Calculated properties

When monoclinic Bi1 Pb1 Zn2 [Pm, monoclinic] is calculated with PBEsol, the lowest optical phonon at the zone centre (negative if imaginary) is 52.92 cm⁻¹.